Formula & Symmetry & Functional & Volume per atom [Å³/atom] \\
\hline
Au₇Ge (gold germanide) & Fm3̄m & AM05 & 17 \\